Calculated properties

GaScSeTe₂ (R3̄m, No. 166) | SevenNet-l3i5 (machine-learned potential) (remark: doubtful: it includes the strain energy of another functional's geometry) | ΔE_f -0.79 eV/atom
intermetallic MgTaZn₂ (Fm3̄m, No. 225) | HSE06 | lowest q = 0 optical phonon frequency ν_opt (minus sign if imaginary) 147.1 cm^-1
PbCdSn2TeSe3 (Pmmm) | LDA | ΔE_f -0.38 eV/atom
intermetallic In₂SnPb (I4̄m2, No. 119), +2% uniaxial strain along [010], other dimensions held | LDA (remark: without LO-TO splitting) | highest Γ-point phonon frequency 99 cm^-1